DFT results

According to SCAN, Ga3Te2S (P-3m1) (P3m1 order with 17% unlike pairs) (remark: doubtful: it includes the strain energy of another functional's geometry) has a total energy with respect to the P-3m1 configuration with 33% unlike-atom pairs of -12.93 meV atom⁻¹.
At the r2SCAN level, trigonal Sc2AlN3 (P-3m1) (P3m1 order with 17% unlike pairs) shows a total energy with respect to the P-3m1 configuration with 33% unlike-atom pairs of 5.443 meV atom⁻¹.